DFT results

Compound & Symmetry & Method & Average of the 3 shortest interatomic distances from the Cu site [Å] \\
\hline
La2Cu2ZnSn & Pc & PBEsol & 2.525 \\